Simulation summary

We ran r2SCAN+rVV10 on pseudomorphic Nb on bare MgO(100) (3 monolayers) and found that its work function (WF) is 4.37 eV, its shortest interfacial bond length to substrate O is 2.32 Å, its q_Bader per atom (first layer) is -0.05 e, its top-layer spin magnetic moment per atom (Hirshfeld, absolute value) is 0.00 μB and its d-band center of the top layer relative to the Fermi level is 0.78 eV.

We ran rev-vdW-DF2//r2SCAN+rVV10 on initially bare Ru(0001), after adsorbing 7.9 F per nm² (0.76 nm² cell) (remark: r2SCAN+rVV10 missed its lab check on level shifts) and found that its work function (WF) is 6.84 eV and its Φ(modified) − Φ(unmodified) is 1.60 eV.

When pseudomorphic gold on hafnium (0001) (3 monolayers) is calculated with r2SCAN+rVV10 (remark: the slab's magnetism may be an artefact), the work function (WF) is 5.22 eV, the shortest interfacial bond length to substrate Hf is 2.83 Å, the top-layer spin magnetic moment per atom (Hirshfeld, absolute value) is 0.00 μB and the d-band center of the top layer relative to the Fermi level is -3.25 eV.

When a free-standing 0.48 nm thick (111) film of Ta (Im-3m) (5 atomic layers) is calculated with PBEsol on rescaled r2SCAN geometries (remark: this method missed its lab check on elements' work functions), the WF is 3.79 eV.

When Cp/Mo(321) (1.67 nm² cell) is calculated with rev-vdW-DF2, the work function Φ at 4.2 nm⁻² is 3.35 eV and the Δq_Bader per adsorbate (mean, negative for electron gain) at 4.2 nm⁻² is -0.99 e.

We ran r2SCAN+rVV10 on pseudomorphic Pd on Rh(111) (3 monolayers) (remark: the slab's magnetism may be an artefact) and found that its work function (WF) is 5.38 eV, its shortest interfacial bond length to substrate Rh is 2.73 Å, its q_Bader per atom (first layer) is -0.02 e, its top-layer spin magnetic moment per atom (Hirshfeld, absolute value) is 0.17 μB and its d-band center of the top layer relative to the Fermi level is -1.97 eV.

We ran rev-vdW-DF2 on Cp/Ir(211) (1.09 nm² cell) and found that its work function Φ at 0.9 nm⁻² is 4.72 eV, its Δq_Bader per adsorbate (mean, negative for electron gain) at 0.9 nm⁻² is -0.13 e, its work function Φ at 1.8 nm⁻² is 4.15 eV, its Δq_Bader per adsorbate (mean, negative for electron gain) at 1.8 nm⁻² is -0.20 e, its work function Φ at 2.7 nm⁻² is 3.80 eV and its Δq_Bader per adsorbate (mean, negative for electron gain) at 2.7 nm⁻² is -0.22 e.

When an unsupported 0.66-nm-thick nanosheet with (100) faces, made of cubic CoSi (cobalt monosilicide) (P213, No. 198) (12 atomic layers, both faces Co/Si-terminated and cut 0.87 Å above the next Co/Si layer, with 5.2 H atoms/nm² adsorbed in an ordered layer on the top face) is calculated with RPBE on rescaled r2SCAN geometries (remark: this method missed its lab check on elements' work functions), the average work function of the top and bottom surfaces is 4.45 eV.

We ran rev-vdW-DF2 on an adlayer of MoCp on Si-terminated tetragonal MoSi2(112) (1.24 nm² cell) and found that its work function Φ at 0.8 nm⁻² is 3.98 eV, its Δq_Bader per adsorbate (mean, negative for electron gain) at 0.8 nm⁻² is 0.24 e, its work function Φ at 1.6 nm⁻² is 3.69 eV, its Δq_Bader per adsorbate (mean, negative for electron gain) at 1.6 nm⁻² is 0.19 e, its work function Φ at 2.4 nm⁻² is 3.71 eV and its Δq_Bader per adsorbate (mean, negative for electron gain) at 2.4 nm⁻² is 0.14 e.

We ran rev-vdW-DF2 on an atomic chlorine overlayer on the silicon-terminated (210) face of TiSi (unit cell with b < c < a) (0.97 nm² cell) and found that its work function Φ at 4.1 nm⁻² is 5.98 eV, its Δq_Bader per adsorbate (mean, negative for electron gain) at 4.1 nm⁻² is -0.53 e, its work function Φ at 6.2 nm⁻² is 5.84 eV, its Δq_Bader per adsorbate (mean, negative for electron gain) at 6.2 nm⁻² is -0.58 e, its work function Φ at 7.2 nm⁻² is 5.59 eV and its Δq_Bader per adsorbate (mean, negative for electron gain) at 7.2 nm⁻² is -0.61 e.

We ran RPBE on rescaled r2SCAN geometries on an unsupported 0.62-nm-thick nanosheet with (111) faces, made of cubic NiSi2 (nickel disilicide) (Fm-3m, No. 225) (6 atomic layers, both faces Si-terminated and cut 0.78 Å above the next Ni layer) (remark: this method missed its lab check on elements' work functions) and found that its WF is 4.50 eV.

We ran RPBE on rescaled r2SCAN geometries on a freestanding [100]-oriented nanowire, 0.43 nm in diameter, of tetragonal CuAl2 (copper dialuminide) (I4/mcm, No. 140) (6 atoms per repeat, as Al4Cu2) (remark: this method missed its lab check on elements' work functions; partly reconstructed from the ideal cut) and found that its WF is 4.26 eV.